Compound	System	Theory	Remark	Result
isolated slab with 5 metal-atom layers built from bulk ferroelectric Pca21 Hf0.5Zr0.5O2 in the (111) orientation	1 F⁻ added at the positive polar surface and 1 F replacing O at the negative one per 91 Å², 1×2 in-plane supercell, polar c axis, Hf planes alternating with Zr planes	PBEsol on r2SCAN+rVV10 geometries	not checked against measurements	energy of the uncleaved crystal above the bulk monoclinic phase (space group P21/c) 55.2 meV per cation; vacuum level offset ΔE_vac (positive polar face minus negative polar face) -0.53 eV
substrate-free film comprising 2 (111) cation planes of the cubic ZrO2 crystal (P-43m)	no adsorbates	PBEsol on r2SCAN+rVV10 geometries	not checked against measurements	energy of the uncleaved crystal above the bulk monoclinic phase (space group P21/c) 100.1 meV per cation
a free-standing (001) film of 5 cation layers cut from tetragonal (P42/nmc) HfO2	indexed on a 3.6 × 3.6 × 5.2 Å cell, bare	LDA on r2SCAN+rVV10 geometries	not checked against measurements	energy of the uncleaved crystal above the bulk monoclinic phase (space group P21/c) 114.6 meV per cation